formula; symmetry; system; theory; remark; result
Hg1 P2; Pna21, #33; point defect As(P), 4a site (0.01, 0.73, 0.15), most favorable growth conditions for the defect; r²SCAN with HSE06 band edges; further charges may be stable; "charge-state +2 formation energy (E_F at the VB maximum) 0.35 eV; charge-state 0 formation energy (E_F at the VB maximum) 0.18 eV"
HfW2O8 (hafnium tungstate); P-3m1, #164; -; r²SCAN+rVV10; -; calculated smallest same-k valence-to-conduction gap with SOC 4.09 eV
B-type scandium oxide; C2/m, #12; (100) surface, a half layer of O termination above ScO; r2SCAN; -; E_surf 1.2 J/m^2
RbLiBr2; Cmcm; (130) surface, ending in Li over Rb; r²SCAN+rVV10; -; outward relaxation of surface Li atoms relative to the slab center -0.57 Å
pyroxene CaZnGe2O6; -; point defect V(Ge); r²SCAN with HSE06 band edges; -; "(3-/4-) thermodynamic transition level above the valence band edge 3.29 eV; (3-/4-) thermodynamic transition level below the conduction band edge 1.22 eV"
anhydrite II (calcium sulfate); -; (010) surface, 2 O termination above CaS; r2SCAN; -; "E − E_VBM of occupied surface states 0.20 eV; surface LUMO depth below the bulk conduction band minimum 0.45 eV; directionally averaged tensile surface stress 1.3 N/m"
Mg2 O1 S1; Pmmn, #59; (001) surface, MgS termination above O, from the bulk band edges; r2SCAN; -; E_vac − E_CBM 1.6 eV
BaLa2PtO5; P4/mbm; La on Pt's site, in the growth that favours it most; r²SCAN with HSE06 band edges; further charges may be stable; midgap formation energy 2.71 eV
Nb3Se5Cl7; P21/m; (001) surface, ending in Se over Nb, 2 Cl, 2 Cl and Cl; r²SCAN+rVV10; -; outward relaxation of surface Se atoms relative to the slab center 0.02 Å
Cr3 La2 Mo1 O12 Sr2; C2/m, #12; -; r²SCAN+U; -; "nearest-neighbour bond length d(Mo–O) 1.90 Å; nearest-neighbour bond length d(Cr–O) 1.94 Å; nearest-neighbour bond length d(La–O) 2.41 Å; nearest-neighbour bond length d(Sr–O) 2.56 Å"
HfO2 (hafnium oxide); Pca21, #29; nearest-neighbor Si(Hf)–Y(Hf) pair; PBE0; the host may rearrange around Si_Hf–Y_Hf(+1); binding energy E_b (> 0 is attractive) for (Si(Hf)–Y(Hf))• formed from Si(Hf)• + Y(Hf)× 0.50 eV
Cr1 Cu1 F7 Na2; Pnma, #62; (110) surface, a half layer of F termination above F, F, 2 F, 2 F, Na4Cu2Cr2, 2 F, 2 F, F, F, 2 F and F; r²SCAN+U; -; "site-projected magnetic moment of the outermost Cr atoms 2.39 μ_B; site-projected magnetic moment of the outermost Cu atoms 0.75 μ_B"
Nb0.25V0.75Al3; I4/mmm; random alloy; r2SCAN; -; "mixing energy per atom (ΔE_mix) 6.4 meV atom⁻¹; regular-solution coefficient of the mixing energy 0.137 eV per shared site; theoretical density 4.00 g/cm3; relative volume deviation from Vegard's law 0.2 %"
lenaite (silver iron sulfide); -; (101) surface, a half layer of S termination above Fe; r2SCAN; -; "E − E_VBM of occupied surface states 0.24 eV; surface LUMO depth below the bulk conduction band minimum 0.12 eV; directionally averaged tensile surface stress -0.1 N/m"
tetragonal triuranium silicide; -; (101) surface, U termination above USi; r2SCAN; -; site-projected magnetic moment of the outermost U atoms 2.13 μ_B
Sr3Al2Sn1.5Si0.5; Immm, #71; random solid solution; r2SCAN; -; "average Al–Sn nearest-neighbor distance 2.72 Å; average Al–Si nearest-neighbor distance 2.53 Å"